Within DFT-HSE06, S on Si's site next to a vacancy of Si in diamond cubic Si (space group Fd-3m) (charge +1, spin 1/2, about Cs symmetry, nucleus: Si with 4 Si at 2.35 to 2.36 Å, 5.92 Å from the atom with the most spin, mean of 2 alike) is found to have a ∫(ρ↑ − ρ↓) dV over the atom's Voronoi cell of 0.016 electrons, a PAW-sphere s spin population of the atom of 0.001 electrons and a site-projected net spin of p character (PAW sphere) of 0.006 electrons. Within HSE06 on r²SCAN geometries, an O atom (bonded to 4 In and 1 Zn at 2.12 to 2.41 Å) in In-Zn-O in the amorphous phase (In:Zn at. ratio 5:1) (no defects, quench #1) (remark: such values missed their lab check; a learned potential made the glass; the sign means little, as η is near 1) is found to have an electric quadrupole coupling constant C_Q of the O-17 nucleus of 1.34 MHz. Randomly placed Ta atoms on Al sites in Al3Ta (space group I4/mmm) (D022 structure, 6.2 per 100 lattice sites, or 8% of the Al sites, atoms at rest, averaged over directions) was studied in r²SCAN + Kubo-Greenwood on PBEsol geometries (remark: not checked against measurements; the true value may be far higher, owing to localization; may be somewhat high, as the method gives the perfect crystal a resistivity too; the host has few or slow carriers, so it may be off severalfold; spin-orbit coupling, which is left out, would probably raise it), where its ρ_res equals 304 micro-ohm cm and its residual resistivity per unit defect concentration equals 49 μΩ cm per % of sites. Within r²SCAN-D4//ωB97X-D3(BJ), gaseous RhI2 (name: rhodium diiodide) (remark: not checked against measurements; a ground state's spin is unsure) is found to have an ionization energy without geometry relaxation of 8.60 eV, an ionization energy (adiabatic, cation rearranged) of 9.08 eV and an adiabatic electron affinity (EA_a) of 3.31 eV. Within r²SCAN with HSE06 band edges, an Ir-for-Si substitution in 3C-silicon carbide is found to have a zero-phonon line energy E_ZPL for capture of a hole by the defect with charge 0 of 2.00 eV, an E_rel (h⁺ capture at q = 0) of 0.26 eV, a mean phonon energy ħω for hole capture at q = 0 of 86 meV, a lower-bound Huang-Rhys factor for capture of a hole by the defect with charge 0 of 3.1, a classical nonradiative hole-trapping barrier (defect charge 0 before capture) of 2.88 eV and a free-to-bound emission linewidth at 300 K (hole capture in charge state 0) of 0.37 eV. Rh on In's site in ZnInGaO4 (space group R3m) was studied in DFT-r2SCAN (remark: the spin is unsure), where its unpaired electron number in the q = +2 state equals 2, its unpaired electron number in the q = +1 state equals 1, its unpaired electron number in the q = 0 state equals 0.0, its m_loc(Rh), q = +2, PAW-sphere projection equals 1.16 μB and its m_loc(Rh), q = +1, PAW-sphere projection equals 0.73 μB. Within a collision-limit estimate on PBE0-D3(BJ) with Lindemann falloff, the gas-phase reaction Al(N(CH3)2)2F → Al(N(CH3)2)F + N(CH3)2 (remark: not checked against measurements) is found to have a common logarithm of an upper bound to k in s⁻¹ at 300 °C, N2 bath gas at 100 Pa of -12.9. Within DFT-HSE06, a La-for-Sn substitution in tetragonal rutile tin dioxide (remark: a lower state may be missing; not checked against measurements) is found to have a ZPL energy for electron capture by the 0 charge state of 2.26 eV, a reorganisation energy λ for electron capture by a centre of charge 0 of 1.30 eV, a mean energy of the phonons coupled to electron capture by a center of charge 0 of 56 meV, a lower bound on the Huang–Rhys factor S for electron capture in charge state 0 of 23.0, a classical barrier height Eb for radiationless electron capture at defect charge 0 of 0.18 eV and a peak emission energy Eem for electron capture at charge 0 (if radiative) of 0.96 eV. Within DFT-r2SCAN, an O atom (bonded to 3 In and 1 Ga; 2.59 Å from the defect) at an O vacancy holding one H (charge -1; as H on metal; the missing O was bonded to 4 In; nearest metals In at 1.9 Å, In at 2.0 Å, In at 2.3 Å, In at 2.3 Å and Ga at 3.5 Å) in a-InGaZnO (In:Ga:Zn = 3:1:2) (remark: such values missed their lab check; a learned potential made the glass; metals trap two of the electrons, and in HSE06 such forms are almost never as stable as charge +1) is found to have an electric quadrupole coupling constant C_Q of the O-17 nucleus of -2.48 MHz and a quadrupolar asymmetry parameter ηQ of 0.67. Within PBE0-D3(BJ)//ωB97X-D3(BJ), the gas-phase reaction H2O + Si(CH3)(OSiH3)3 → CH4 + Si(OH)(OSiH3)3 (second reactant: a molecular model of a methyl; surface modeled: a low-k organosilicate) (remark: not checked against measurements) is found to have a ΔrH(298 K) of -98.7 kJ mol⁻¹. Within r²SCAN-D4/SMD//B3LYP-D4 with 12 explicit outer waters, the reaction [Ru(NH3)5(H2O)]³⁺ + NH3 ⇌ [Ru(NH3)6]³⁺ + H2O in aqueous solution (remark: the same calculation in ωB97M-V/SMD missed its lab check; the method's mean absolute error on like measurements is 1.9 log units) is found to have a decadic logarithm of the complexation constant at 25 °C of 4.6. A top Hf atom (originally bonded to 4 O and 3 Cl) on chlorinated m-HfO2(-111) with 9.2 Cl/nm² (1.31 nm² supercell) was studied in r²SCAN+rVV10 (remark: includes the strain of a crowded layer), where its Bader partial charge on the hafnium atom equals 2.63 e and its minimum Hf-surface bond length equals 2.01 Å. Within r²SCAN+rVV10, the reaction 1/2 H2(g) → H(surface) on surface formed by adsorbing 7.1 H per nm² on clean NiSi(010) (Miller indices in the Pnma cell whose shortest axis is b) (1.13 nm² supercell) (remark: not checked against measurements; a rebuilt layer, which a real surface needn't reach; the starting surface has a lower form) is found to have a ΔEr averaged over coverage from 0 to this value of -0.55 eV and a mean energy change of the reaction on going from 3.5 nm⁻² to this coverage of -0.46 eV. the elementary step SiH2F2* + * → SiHF2* + H* on Mo(111) was studied in optB88-vdW//rev-vdW-DF2 (remark: not checked against measurements), where its reaction energy at infinite separation of the adsorbed species equals -1.07 eV. the reaction 4 Zn(C2H5)2(g) + RuCl4(g) → Ru(s) + 4 Zn(C2H5)Cl(g) + 4 C2H4(g) + 2 H2(g) was studied in rev-vdW-DF2 (remark: this method missed its lab check, putting depositions too far uphill), where its reaction energy (electronic) equals -2.46 eV, its free energy change of the reaction at 200 °C, 1 bar of each gas equals -6.19 eV, its free energy change of the reaction at 300 °C, 1 bar of each gas equals -6.85 eV and its free energy change of the reaction at 400 °C, 1 bar of each gas equals -7.51 eV. a pair of neutral Sb and Pt atoms in vacuum (lowest state found, E_int/Vnn, with Vnn the nuclear repulsion energy) was studied in scalar-relativistic r²SCAN (remark: not checked against measurements), where its screening function at an interatomic distance of 0.9 Å equals 0.00794, its screening function at an interatomic distance of 1 Å equals 0.00559 and its screening function at an interatomic distance of 1.1 Å equals 0.00395. Within r²SCAN+rVV10, N-doped anatase TiO2 (2 N on O sites and 1 O vacancy per 16 formula units) (unstressed, most stable arrangement identified, Pm space group) (remark: not checked against measurements) is found to have a calculated VBM–CBM gap of 2.20 eV. the gas-phase dissociation SnClBr → SnCl + Br was studied in B2GP-PLYP-D3(BJ)//ωB97X-D3(BJ) (remark: not checked against measurements), where its ΔE_diss(0 K) equals 3.39 eV. Mo(PF3)3(a) → Mo(PF3)2(a) + PF3(a) at the Si-terminated Mo3Si(110) surface was studied in optB88-vdW//rev-vdW-DF2 (remark: the same calculation in rev-vdW-DF2 missed its lab check), where its reaction barrier measured from the adsorbed reactant equals 1.21 eV. Within transition-state theory on HSE06-D3(BJ)//r²SCAN+rVV10, the reaction O-H* + RuO4 → O-RuO3(OH)* at a full inhibitor layer of 1,3-dimethylimidazol-2-ylidene (bound by IMe + H* → C5H9N2*; 0.7 per nm²) on a-SiO2 with an OH site density of 4.1 sites/nm² (cell footprint 1.45 nm², gas pressure set to 10 Pa) (remark: not checked against measurements; one patch of a glass that a learned potential made; the slab has a lower form; with estimated vibrations) is found to have a common logarithm of the forward reaction rate coefficient (per second, from the adsorbed state) at 250 °C of -1.9. gaseous HfCp2(OMe)2⁺ (doublet, cation of: bis(cyclopentadienyl)dimethoxohafnium) was studied in ωB97X-D3(BJ), where its shortest center-to-ligand Hf-C distance equals 2.467 Å, its longest Hf(center)–C(ligand) distance equals 2.705 Å, its Hf–O distance (center to ligand) equals 1.907 Å, its ∠Cp–Hf–Cp equals 119 degrees, its narrowest Cp-Hf-O angle equals 105 degrees and its maximum Cp–Hf–O angle equals 113 degrees. the reaction Ni(iPr-amd)2* + H* → Ni(iPr-amd)* + HiPr-amd* on Al/Ni-terminated NiAl(110) (HiPr-amd: N,N'-diisopropylacetamidine, iPr-amd: N,N'-diisopropylacetamidinate) was studied in r²SCAN+rVV10//rev-vdW-DF2 (remark: the same calculation in rev-vdW-DF2 missed its lab check; the saddle is only one stage's, and another may be higher; DFT didn't follow the whole path), where its energy barrier measured from the isolated adsorbed reactants equals 0.64 eV. Within DFT-PBEsol, monoclinic (P21/c) Hf0.5Zr0.5O2 (clamped to the polar phase's (111) plane at 0% biaxial strain, in its own lowest orientation, one quasi-random Hf16Zr16O64 cell) (remark: not checked against measurements; the monoclinic phase is strongly distorted) is found to have a shortest pseudocubic lattice parameter of 5.071 Å, an intermediate axis length of the pseudocubic unit cell of 5.174 Å and a largest pseudocubic lattice parameter of 5.393 Å. the elementary step Mo(NH2)Br3* → Mo(NH)Br3* + H* on β-Mo2N(001) (Mo/N termination) was studied in rev-vdW-DF2 (remark: this method missed its lab check), where its reaction barrier measured from the adsorbed reactant equals 1.25 eV. A C atom (in C2H6Si; bonded to 3 H and Si; one of 2 alike) of the adsorbed product of the step SiMe3* → SiMe2* + Me* (earlier: SiMe3(NMe2) dissociates at its bond to NMe2) on bare Co(0001) surface (coverage = 1.19/nm2) was studied in RPBE ΔSCF on r²SCAN+rVV10 geometries (remark: not checked against measurements; the product may have lower forms), where its shift in carbon 1s binding energy, after adding the work function of the surface without adsorbate, from that of C bonded to 3 H and one Si in N,N-dimethyltrimethylsilylamine vapour equals -1.06 eV. Within r²SCAN+rVV10 on rescaled rev-vdW-DF2 geometries, Si adsorbed on Al/Ir-terminated IrAl(110) (Si at 2.0 at./nm², strongest binding site) (remark: the same calculation in rev-vdW-DF2 missed its lab check on pure metals) is found to have an adsorption energy (Si taken from solid Si, negative if exothermic) of -0.46 eV. The reaction [CH2O]* + Mo(NtBu)2(NMe2)2 → NMe2* + [CH2O]Mo(NtBu)2(NMe2)* (Mo(NtBu)2(NMe2)2 = bis(tert-butylimido)bis(dimethylamido)molybdenum) at a full inhibitor layer of trimethoxy(propyl)silane (bound by Si(nPr)(OMe)3 → SiC5H13O2* + CH2O* + ½ H2; 2.0 per nm²) on bare W(110) (1.48 nm² cell) was studied in optB88-vdW//r²SCAN+rVV10 (remark: not checked against measurements), where its reaction energy from the separated reactants to the adsorbed products equals 0.88 eV. the gas-phase silylation reaction NbCl5 + Si2H6 → Nb(SiH3)Cl4 + SiH3Cl was studied in r²SCAN-D4//ωB97X-D3(BJ) (remark: not checked against measurements), where its ΔrH(298 K) equals 21.1 kJ mol⁻¹. A pair made of a N interstitial and a N interstitial in α-gallium nitride (charge +2, Cs symmetry, local vibrational mode: the 3rd highest of 8 found about its light atoms, mainly a stretch of N-N) was studied in DFT-r2SCAN (remark: the defect has a further local mode, which wasn't calculated), where its fractional contribution of one of the defect's two nitrogen atoms to the kinetic energy of the mode equals 0.45, its modal KE fraction (N neighbor, 1.36 Å from defect N) equals 0.38, its E_kin(atom)/E_kin(mode) for the other of the two N atoms in the defect equals 0.08, its modal KE fraction (N neighbor, 1.34 Å from defect N) equals 0.07 and its angle of the mode eigenvector to the crystallographic c axis at one of the defect's two nitrogen atoms equals 68 degrees. As on C's site in C (space group Fd-3m) was studied in DFT-r2SCAN, where its net atomic charge of As from Bader analysis, defect charge state +1 equals 1.73 e and its net atomic charge of As from Bader analysis, defect charge state 0 equals 1.67 e. XeF2/Ir(111), clean surface (coverage 0.98 per nm², reacted: split into Xe (on Ir) and 2 × F (on Ir), 2 Xe-F bonds opened) was studied in r²SCAN+rVV10, where its shortest Xe_ads–Ir_surf bond distance equals 3.01 Å and its shortest F_ads–Ir_surf bond distance equals 1.94 Å. Within PBEsol (partly with r²SCAN force constants) + T-matrix and Boltzmann transport, a substitutional H atom in diamond-cubic germanium (q = -3, H relaxed off-site to a vacancy–interstitial-like geometry, no electron–phonon scattering, defect density 1e20 cm⁻³) (remark: the same calculation in r2SCAN missed its lab check on dopants that give free carriers; rough, as its electronic state depends on the k-points; the host's gap nearly or wholly closes in this functional; rough, as an atom is too loosely held to be harmonic; sensitive to a small gap between the defect's levels) is found to have a lattice contribution to thermal conductivity at 300 K including boundary scattering with Lb = 20 nm of 4.44 W/m·K, a lattice contribution to thermal conductivity at 300 K including boundary scattering with Lb = 100 nm of 6.52 W/m·K and a lattice contribution to thermal conductivity at 300 K including boundary scattering with Lb = 1000 nm of 8.33 W/m·K.